Compound, Symmetry, System, Method, Remark, Result
monoclinic Ca2Ti2SnO8(110), C2/m, 15.8 Å film, PBEsol, -, IP 6.21 eV
tetragonal Ta2RuNiSn2(110), I-42d, 4.3 Å film, PBEsol, -, work function 4.40 eV
tetragonal K2LiScCl6(100), I4/m, 13.8 Å film, r2SCAN+rVV10, -, CBM depth below vacuum 3.68 eV
W5MoAlNi, Pmm2, -, PBEsol, -, cell volume per atom 14.8 Å³/atom
LaPtPdIn, -, "(10-10) film, about 8 Å thick, with Lu for the outermost La", rMS-RPBEl, -, work function 3.75 eV
tetragonal Nb2Sn(001), I4/mmm, 13.6 Å film, MVS, -, work function 3.46 eV
monoclinic Ag2Ga2GeO6, C2/m, -, WC, -, heat of formation -1.35 eV per atom
V4W, R-3m, "(10-11) surface, 10.6 Å film", HSE06, -, calculated energy band gap 0.00 eV
orthorhombic InCu3O2, Ibam, "V(Cu)^{×} (site 1 of 2), 36-atom cell, from the pure elements", PBEsol, -, ΔE_f -0.17 eV
monoclinic Sc4AsTe2Se2, C2/m, -, HSE06, -, density of states within about 0.4 eV of the Fermi energy 0.292 states/eV per atom; ΔH_mix relative to Sc4AsSe4 (I4/m) and Sc4AsTe4 (I4/m) 23.09 meV/atom
orthorhombic BaMgO2(001), Pnma, 18.0 Å film, HISS+SOC, -, calculated energy band gap 4.89 eV
trigonal Sn3Ge4C(11-20), P3m1, 8.1 Å film, WC, -, density of states within about 0.2 eV of the Fermi energy 0.368 states/eV per atom
hexagonal Ti4GaC2As, P-6m2, "Ta(Ti) (site 2 of 2), 1 in 16", r2SCAN+SOC, -, density of states within about 0.4 eV of the Fermi energy 0.454 states/eV per atom
Cu3AgZn2Ge2Se8, C2, -, optPBE-vdW, doubtful: it includes the strain energy of another functional's geometry, heat of formation -0.32 eV per atom
monoclinic Ga4TeSeS2, Pm, "two-dimensional (2D) nanosheet, 1 layer", PET-OMat-S+D3(BJ) (machine-learned potential), -, heat of formation -0.50 eV per atom
orthorhombic TiV2Si6, C222, "Fe(V), 1 in 8", HSE06, -, substitution energy E_sub 2.66 eV